{"compound": "gadolinium-doped tetragonal HfO2 (space group P42/nmc) with Gd on 6.25% of its cation sites and compensating vacancies on 1.56% of its O sites", "system": "clamped to the polar phase's (111) plane at -3% biaxial strain, in its own lowest orientation, one quasi-random Hf30Gd2O63 cell", "method": "DFT-r2SCAN", "remark": "not checked against measurements; the tetragonal cell is distorted, and is tetragonal only on average; 4f levels left out", "calculated bandgap (counting any defect levels) [eV]": 4.3}